Computed values

1. bare monoclinic HfO2(-111), reaction Hf* + 2 Ga(CH3)3(g) → [2 Ga in Hf's place, with 2 CH3 adsorbed]* + Hf(CH3)4(g) at a top Hf atom (originally bonded to 6 O), 1.31 nm² cell: HSE06-D3(BJ)//r2SCAN+rVV10 (remark: not checked against measurements) reaction energy for the conversion step 3.07 eV
2. bare rutile SnO2(110), reaction Sn* + WF6(g) → [1 W in Sn's place, with 2 F adsorbed]* + SnF4(g) at a top Sn atom (originally bonded to 5 O), 1.29 nm² cell: HSE06-D3(BJ)//r2SCAN+rVV10 (remark: not checked against measurements; sensitive to the slab's thickness) reaction energy for the conversion step 1.00 eV
3. bare (100) facet of MgO, reaction Mg* + Ga(CH3)3(g) → [1 Ga in Mg's place, with 1 CH3 adsorbed]* + Mg(CH3)2(g) at a top Mg atom (originally bonded to 5 O), A = 1.41 nm² per surface cell: ωB97M-V//r2SCAN+rVV10 (remark: not checked against measurements) reaction energy for the conversion step 2.76 eV
4. pristine rutile TiO<sub>2</sub>(110), reaction Ti* + MoF6(g) → [1 Mo in Ti's place, with 2 F adsorbed]* + TiF4(g) at a top Ti atom (originally bonded to 5 O), A = 1.15 nm² per surface cell: rev-vdW-DF2//r2SCAN+rVV10 (remark: not checked against measurements; sensitive to the slab's thickness) reaction energy for the conversion step -2.19 eV
5. clean (0001)-oriented α-Al<sub>2</sub>O<sub>3</sub> slab, reaction Al* + NbCl5(g) → [1 Nb in Al's place, with 2 Cl adsorbed]* + AlCl3(g) at a top Al atom (originally bonded to 3 O), A = 1.37 nm² per surface cell: ωB97M-V//r2SCAN+rVV10 (remark: not checked against measurements) reaction energy for the conversion step -2.37 eV